DFT results

CHCHN adsorbed on the Al/Ni-terminated NiAl(110) surface was studied in rev-vdW-DF2, where its C–N bond distance in the adsorbate equals 1.38 Å.